Task: estimate the DFT (r2SCAN) result for copper dialuminide (CuAl<sub>2</sub>) (I4/mcm) (C16 structure, (110)[001] shear, all other stress components relaxed).
Answer: E<sub>strain</sub> at shear strain γ = 1.4% 0.3 meV per atom, E<sub>strain</sub> at shear strain γ = 3.5% 2.0 meV per atom, E<sub>strain</sub> at shear strain γ = 7% 6.9 meV per atom, E<sub>strain</sub> at shear strain γ = 10.5% 13.7 meV per atom, E<sub>strain</sub> at shear strain γ = 14% 25.1 meV per atom and E<sub>strain</sub> at shear strain γ = 17.5% 41.6 meV per atom

Task: estimate the transition-state theory on rev-vdW-DF2 with r²SCAN+rVV10's prefactor result for Pd₁ on the siloxane-bridged α-quartz SiO<sub>2</sub>(0001) surface (remark: the same calculation in r2SCAN+rVV10 missed its lab check on barriers; only a scale, as the barrier is under 3 kT).
Answer: single-path hopping rate in the most favorable direction at 25 °C 9e+10 s⁻¹, single-path hopping rate in the most favorable direction at 100 °C 1.5e+11 s⁻¹, single-path hopping rate in the most favorable direction at 250 °C 2.6e+11 s⁻¹ and single-path hopping rate in the most favorable direction at 400 °C 3.6e+11 s⁻¹

Q: What does r²SCAN on HSE06 geometries give for zirconium replacing hafnium adjacent to silicon replacing hafnium in ferroelectric orthorhombic hafnium oxide (charge -1, spin 1/2, about C1 symmetry, nucleus: Zr with 7 O at 2.06 to 2.26 Å, part of the defect, 3.26 Å from the atom with the most spin) (remark: the electron may be partly the host's own)?
A: The quadrupole interaction constant eQV_zz/h for zirconium-91 is 25.6 MHz and the Voronoi atomic spin population ρ is 0.008 electrons.

Q: What does r²SCAN on r²SCAN+rVV10 geometries give for a surface Si atom (bonded to 3 N, and to N of the adsorbate; 0.2 Å above the adsorbate-free surface's top heavy atom) beside intact adsorbed NH3 on clean β-Si<sub>3</sub>N<sub>4</sub>(10-10) surface (at a coverage of 0.76/nm²)?
A: The initial-state Bader charge of Si (no core hole) is 3.09 e and the QTAIM charge of Si in the presence of the core hole, including the hole's charge is 3.08 e.

Q: What does r²SCAN on HSE06 geometries give for hafnium replacing aluminum adjacent to germanium replacing aluminum in alpha-alumina (R-3c) (charge -1, spin 1/2, about C3 symmetry, nucleus: Al with 6 O at 1.86 to 1.99 Å, 3.33 Å from the atom with the most spin) (remark: the isotropic part lacks core polarization)?
A: The ²⁷Al isotropic hyperfine coupling constant is -3.77 MHz and the ²⁷Al anisotropic hyperfine constant b (A∥ = a + 2b) is 0.89 MHz.

Task: estimate the hybrid DFT (HSE06) result for zirconium replacing aluminum adjacent to gallium replacing aluminum in wurtzite aluminum nitride (P6<sub>3</sub>mc) (charge 0, spin 1/2, about Cs symmetry, nucleus: Ga with 4 N at 1.92 to 1.96 Å, part of the defect, 3.32 Å from the atom with the most spin) (remark: the isotropic part lacks core polarization).
Answer: gallium-69 hyperfine parameter along the principal axis of weakest coupling 97.1 MHz, gallium-69 hyperfine parameter along the principal axis of second-strongest coupling 97.7 MHz and largest-magnitude principal value of the ⁶⁹Ga hyperfine tensor 110 MHz

Q: What does harmonic transition-state theory on rev-vdW-DF2 give for N<sub>2</sub>O* dissociation to N<sub>2</sub>* and O* on the Ir(111) surface with 1.9 preadsorbed EtCp ligands per nm² (slab cell with a surface area of 1.61 nm²) (remark: this method missed its lab check on clean surfaces' barriers; no saddle was found on the path)?
A: The log10 of the forward rate constant in s⁻¹ at 200 °C is 12.9, the log10 of the forward rate constant in s⁻¹ at 300 °C is 13.0, the log10 of the forward rate constant in s⁻¹ at 400 °C is 13.1, the log10(k<sub>rev</sub>/s⁻¹) at 300 °C, per site at unit coverages is -4.2 and the log10 of the unblocked reaction probability per gas-surface encounter at 300 °C (no blocking by the layer) is 0.0.

Q: What does HSE06 ΔSCF on r²SCAN geometries give for an O atom (neighbours Ga at 1.83 Å (which has 4 O), Ga at 1.87 Å (4 O), Ga at 1.91 Å (5 O); 3.2 Å from the defect) at an O vacancy (charge +2; the missing O was bonded to 3 Ga; nearest metals Ga at 1.8 Å, Ga at 2.1 Å, Ga at 2.4 Å, Ga at 2.8 Å and Ga at 3.3 Å) in Ga<sub>2</sub>O<sub>3</sub> (amorphous) (remark: not checked against measurements; a learned potential made the glass; the structure isn't a minimum in HSE06; includes a lasting rearrangement of the glass; without the cell's charged background, about 0.2 eV higher per unit of positive charge)?
A: The O 1s BE shift vs. mean O BE of the defect-free film is 0.64 eV.

Task: estimate the r²SCAN+rVV10 result for a C atom (bonded to 2 H, C and Si) of intact adsorbed Si(nPr)(OMe)3 on bare Ru(0001) surface (at a coverage of 0.63/nm²).
Answer: shortest C–H bond length 1.10 Å, longest C–H bond length 1.11 Å, r(C-C) 1.53 Å, bonded C–Si distance 1.84 Å and height h above the top non-H atom of the adsorbate-free slab 3.3 Å

Q: What does RPBE//rev-vdW-DF2 give for the reaction Rh(cod)(Cp)* → Rh(cod)* + (Cp)* on Rh(211) precovered with 7.9 NH per nm² (1.78 nm² cell, cod: 1,5-cyclooctadiene) (remark: the reactant is unbound in this method, so this means little)?
A: The forward barrier E<sub>a</sub>,fwd, referenced to the adsorbed reactant is 3.55 eV.

Q: What does hybrid DFT (HSE06) give for a nitrogen interstitial adjacent to iron replacing gallium in wurtzite gallium nitride (most favourable atomic arrangement for each defect charge) (remark: not checked against measurements)?
A: The E(0/-) - E<sub>VBM</sub> is 2.57 eV, the pressure coefficient of ε(0/-1) − E<sub>V</sub> is -3 meV/GPa and the rate of change with pressure of E<sub>C</sub> − E<sub>T</sub> for the (0/-1) level is 41 meV/GPa.

Task: estimate the HISS + one-dimensional multiphonon theory with HSE06 coupling result for Sc on Hf's site next to interstitial H in HfZrO4 (Pc) (net spin 0 μB at charge 0 and 1 μB at charge -1) (remark: one charge is never the lowest (negative U); from an extrapolated curve; such values missed their lab check badly, and real capture can be far faster).
Answer: electron capture cross section by direct multiphonon emission at 300 K for the defect in charge state 0 6.6e-16 cm²

Task: estimate the DD-PBE0 on HSE06 geometries result for yttrium replacing germanium adjacent to silicon replacing germanium in hexagonal germanium dioxide (charge 0, spin 1/2, about C1 symmetry, nucleus: Si with 4 O at 1.58 to 1.64 Å, part of the defect, 3.66 Å from the atom with the most spin) (remark: a lower, rearranged state exists).
Answer: Voronoi atomic spin population ρ 0.000 electrons

Task: estimate the DFT (r2SCAN) result for YCoGe2 (Cmcm) (remark: not checked against measurements).
Answer: fraction of the Fermi surface area on open sheets 99 %

Q: What does r²SCAN with half a core hole give for an O atom (neighbours Ga at 1.87 Å (which has 5 O), Ga at 1.88 Å (4 O), Ga at 1.96 Å (4 O); 2.87 Å from the defect) at an O vacancy (charge +2; the missing O was bonded to 2 In and 2 Ga; nearest metals Ga at 2.0 Å, In at 2.4 Å, In at 3.0 Å, Ga at 3.1 Å and In at 3.3 Å) in amorphous In-Ga-O with In:Ga = 1:5 (remark: such values missed their lab check; a learned potential made the glass; includes a lasting rearrangement of the glass)?
A: The shift in the O K-edge absorption threshold with respect to the same atom without the defect is 0.59 eV and the O K-edge XAS spectral centroid relative to that of the same atom in the absence of the defect is 0.21 eV.

Task: estimate the PBEsol ΔSCF on r²SCAN+rVV10 geometries result for a C atom (bonded to H and 2 C, and to Ga of the surface) of intact adsorbed Pt(MeCp)Me3 on bare GaAs(110) surface (at a coverage of 0.74/nm²) (remark: its lab check passed, but had no case like this; partly dissociated, with a bond stretched by over 18%).
Answer: C 1s binding energy (referenced to the vacuum level of the adsorbate-free surface, calibrated to one measured line) 289.03 eV

Q: What does DD-r²SCAN give for chlorine replacing oxygen adjacent to aluminum replacing zirconium in monoclinic zirconia (P2<sub>1</sub>/c) (most favourable atomic arrangement for each defect charge) (remark: not checked against measurements)?
A: The E(0/-) - E<sub>VBM</sub> is 5.55 eV, the pressure coefficient of ε(0/-1) − E<sub>V</sub> is 19 meV/GPa and the rate of change with pressure of E<sub>C</sub> − E<sub>T</sub> for the (0/-1) level is -17 meV/GPa.

Task: estimate the r²SCAN+rVV10 result for a parallel bilayer of CdI2-type PbBr2 with its upper layer shifted 1/6 of the cell's long diagonal from AbC CaB stacking (sites lettered from the bottom, anions in capitals, AbC AbC is at 1/3) (remark: not checked against measurements).
Answer: stacking energy relative to AbC AbC 52.10 meV per unit cell and vertical separation between the closest atomic planes of neighboring layers 3.538 Å

Q: What does r²SCAN+rVV10 give for a shorted thin-film capacitor of wurtzite-structured Zn<sub>0.67</sub>Mg<sub>0.33</sub>O(0001) with Si-terminated CoSi<sub>2</sub>(111) as top and bottom electrodes (8 cation planes thick, ordered alloy with zigzag chains of the rarer cation, fluorite-type CoSi2 strained to fit the film, single domain) (remark: not checked against measurements; an electrode reconstructed; an interface reacted; a band edge is near the Fermi level in r2SCAN+rVV10, so carriers may spill into the film)?
A: The P<sub>z</sub>(film center)/P<sub>z</sub>(bulk) is 101 %.

Task: estimate the r²SCAN on r²SCAN+rVV10 geometries result for a Ti atom (in I3Ti; bonded to 3 I, and to Cl of the surface) of reacted TiI4 (split into ClI3Ti (with Cl from the slab, with no bond to the surface) and I (on Si)) on chlorine-passivated Si(100)-2×1 surface with a single Cl on every dimer atom (at a coverage of 0.85/nm²) (remark: other products may be lower).
Answer: initial-state Bader charge of Ti (no core hole) 1.71 e

Q: What does RPBE give for Ta_3 on NH-terminated TiN(111), NH filling every site of the next N layer (most stable structure found, including reactions with the surface) (remark: the same calculation in r2SCAN+rVV10 missed its lab check; it reacts with the surface, and a lower structure may well be missing; an idealized termination)?
A: The energy gain per atom on clustering of isolated adatoms (positive if clustering is favourable) is -0.06 eV and the formation energy per metal atom (reference: bulk metal) is -0.02 eV.

Q: What does DFT (r2SCAN) give for a Ga atom (bonded to 5 O; 2.59 Å from the defect) at interstitial H (charge -1; as a hydroxyl; nearest metals Ga at 2.4 Å, Ga at 2.6 Å, Ga at 2.9 Å, Zn at 3.0 Å and Ga at 3.1 Å) in amorphous Ga-Zn-O with Ga:Zn = 2:1 (remark: such values missed their lab check; a learned potential made the glass; metals trap two of the electrons)?
A: The ⁷¹Ga quadrupole coupling C_Q (eQV_zz/h) is -10.0 MHz and the asymmetry parameter η of the electric field gradient tensor is 0.87.